First-principles data

According to DFT (PBEsol), BaGe7N10 (Pc) has a high-frequency relative permittivity of 5.12, a lowest optical phonon frequency at Γ of 23 cm⁻¹, a highest Γ-point phonon frequency including LO–TO splitting of 959 cm⁻¹ and an average polar-mode frequency ⟨ω⟩ of 43 cm⁻¹.
According to r2SCAN with the coupling to phonons, Ti6ON (P-31c) has a Sommerfeld constant γ from r2SCAN of 22.25 mJ/(mol K²).
According to Meep, on r2SCAN+D4, As2Te (P-3m1) has a wire-grid polarizer extinction ratio at 193 nm of 9.8 dB and an optical transmission through the wire-grid polarizer (WGP) at 193 nm of 25 %.
At the DD-r2SCANH with spin-orbit coupling level, CsLiCdTe2 (I-4m2) shows a DD-r²SCANH direct–fundamental gap difference Eg,dir − Eg of 0.00 eV.